DFT results

Au$_{2}$Sc$_{2}$SnS$_{4}$ (gold scandium tin sulfide) (Cm, #8) was studied in PET-MAD, harmonic, on a structure that the potential relaxed and DFT didn't, where its wavenumber of the lowest-lying q = 0 optical phonon computed with an ML potential (negative for an unstable mode) equals 7 cm⁻¹, its highest Γ-point phonon frequency without LO-TO splitting (machine-learning potential) equals 369 cm⁻¹, its MLIP-predicted frequency of the softest cell-doubling mode (negative for an unstable mode) equals 4 cm⁻¹, its frequency of the most unstable phonon mode with a machine-learned interatomic potential (negative, or 0 if all modes are stable) equals 0 cm⁻¹, its maximum phonon frequency (machine-learning potential) equals 369 cm⁻¹ and its mean phonon frequency ⟨ω⟩ (MLIP) equals 170 cm⁻¹. Li2Mn3Si3O10 (C2/c) was studied in hybrid DFT (HSE06), where its computed minimum direct band gap equals 4.33 eV, its ρ equals 3.47 g/cc and its ΔE vs. competing phases equals 20 meV/atom. Sr$_{3}$Al$_{2}$P$_{4}$ (strontium aluminum phosphide) (C2/c, #15) was studied in DFT (r2SCAN), where its ρ equals 3.26 g/cc, its ΔE vs. competing phases equals -48 meV/atom and its crystal binding energy relative to isolated atoms equals 4.09 eV/atom. Within DFT (r2SCAN), anti-Ruddlesden-Popper Ca$_{4}$Sb$_{2}$O is found to have a ρ of 3.90 g/cc, a ΔE vs. competing phases of -71 meV/atom and a crystal binding energy relative to isolated atoms of 4.18 eV/atom. Within r2SCAN+rVV10, YBiIrO$_{5}$ (yttrium bismuth iridium oxide) (P$\bar{4}$m2, #115) is found to have a ρ of 9.03 g/cc, a ΔE vs. competing phases of 69 meV/atom, a crystal binding energy relative to isolated atoms of 5.56 eV/atom and a total density of states (TDOS) at E$_{F}$ of 0.11 per eV per atom. Sr2HfZn (Cmcm) was studied in DFT (r2SCAN), where its computed band gap equals 0.00 eV. Within G0W0 with the Bethe-Salpeter equation (from r2SCAN), ScMoO$_{4}$F (P4/nmm, #129) is found to have a computed optical gap E$_{opt}$ from G_0W_0 plus the Bethe-Salpeter equation of 4.60 eV, a lowest G₀W₀-BSE excitation energy at Q = 0 of 4.60 eV and a computed excitonic binding energy entering the optical bandgap of 1.22 eV. Within r2SCAN+rVV10, WNi3P5 (R3m) is found to have an atomic volume of 13.5 Å³/atom. Within DFT (LDA), the (110) facet of VPdAu intermetallic (Imm2, #44) is found to have a specific surface energy of 1.88 J/m2. V$_{11}$As$_{12}$ (vanadium arsenide) (R$\bar{3}$, #148) (double counting: fixed, kelvin: 600) was studied in PBEsol+DMFT at 600 K with a fixed double counting, paramagnetic, where its band gap of the paramagnetic state from DMFT equals 0.0 eV, its DMFT mass renormalization equals 2.20, its electronic specific heat coefficient γ per formula unit from dynamical mean-field theory equals 136.7 mJ/(mol K²), its maximum persistent local magnetic moment along one axis in the paramagnetic state (DMFT) equals 1.20 Bohr magnetons and its largest DMFT instantaneous local moment m$_{inst}$ along the spin quantisation axis equals 2.16 Bohr magnetons. CoGaAl2 (Pnma) was studied in DFT (r2SCAN), where its net magnetization equals 0.00 Bohr magnetons per atom. Within r2SCAN+rVV10, Cs$_{2}$HgTe (cesium mercury telluride) (Fm$\bar{3}$m, #225) is found to have a modulus of rigidity of 7 GPa and a Young's modulus (Y) of 19 GPa. Within hybrid DFT (HSE06), Rb$_{2}$BaTe$_{2}$O$_{8}$ (R$\bar{3}$m, #166) is found to have a computed minimum direct band gap of 4.73 eV. Within DFT (LDA), Pd$_{2}$MnGa intermetallic (I4/mmm, #139) is found to have a spin-spiral twist rate from the generalised Bloch theorem of 130 ° per nm. Within DFT (r2SCAN), Mn$_{7}$OsIr$_{2}$Ga$_{2}$ intermetallic (I$\bar{4}$m2, #119) is found to have a ΔH$_{f}$ of -0.35 eV/atom. Within the RPA on formation and cohesion (on r2SCAN's orbitals), B$_{6}$As (Pmna, #53) (remark: from grey As) is found to have a formation energy in the random phase approximation of -0.04 eV/atom. MgMnGe (magnesium manganese germanide) (P4/nmm, #129) was studied in DFT (r2SCAN), where its noncollinear (NCL) energy gain ΔE vs. the lowest collinear (CL) state equals 23.8 meV per magnetic atom, its non-collinear energy gain ΔE at fixed cell and atomic positions equals 19.3 meV per magnetic atom, its E(lowest coplanar or collinear) − E(noncoplanar) equals 0.0 meV per magnetic atom, its stabilization energy of the most stable spin configuration found, collinear or not, relative to the trial's own configuration equals 23.8 meV per magnetic atom, its angle between the closest noncollinear magnetic moments equals 119 degrees and its m$_{net}$ per magnetic atom (spins free to rotate) equals 1.74 Bohr magnetons. Y$_{2}$NiFeO$_{6}$ (yttrium nickel iron oxide) (P2$_{1}$/c, #14) was studied in r2SCAN+U fit to orders, where its Curie-Weiss temperature from energy mapping equals 349 K and its T$_{C}$^MFA (total-energy mapping) equals 456 K. In experiments on SiO2 (amorphous), the mean surface energy is 0.259 J/m² (296 K, heat of solution). Within DFT (r2SCAN), the (100) beta-cristobalite SiO$_{2}$ surface (I$\bar{4}$2d, #122) (alternate slab termination) (remark: may be polar) is found to have a specific surface energy of 3.25 J/m2. Within hybrid DFT (HSE06), Mn2CrS3 (C2/c) is found to have a net magnetization of 0.00 Bohr magnetons per atom. CaMgGe$_{2}$ (calcium magnesium germanide) (I4/mmm, #139) was studied in DFT (r2SCAN), where its ρ equals 4.15 g/cc, its ΔE vs. competing phases equals 251 meV/atom, its crystal binding energy relative to isolated atoms equals 3.17 eV/atom and its total density of states (TDOS) at E$_{F}$ equals 0.42 per eV per atom. Within DFT (r2SCAN), TcAg2Zn (P-3m1) is found to have a ρ of 10.07 g/cc, a ΔE vs. competing phases of 42 meV/atom, a crystal binding energy relative to isolated atoms of 3.38 eV/atom and a total density of states (TDOS) at E$_{F}$ of 0.36 per eV per atom. LaTa$_{2}$NbN$_{6}$ (lanthanum tantalum niobium nitride) (P2$_{1}$/c, #14) was studied in r2SCAN+rVV10, where its ρ equals 8.69 g/cc, its ΔE vs. competing phases equals -12 meV/atom and its crystal binding energy relative to isolated atoms equals 7.06 eV/atom. Within DFT (r2SCAN), AgGaSiO5 (P2) (remark: the magnetic order is undecided) is found to have a net magnetization of 0.04 Bohr magnetons per atom.